{"compound": "CHNH₂* dissociation into NH₂* and CH* on the Al/Co-terminated CoAl(110) surface", "method": "rev-vdW-DF2", "transition-state C–N bond length for the bond being broken [Å]": 2.12, "magnitude of the imaginary vibrational wavenumber at the saddle point, slab kept rigid [cm^-1]": 305, "q_Bader(ads) at the TS [e]": -1.11, "zero-point energy contribution to the forward activation barrier [eV]": -0.12}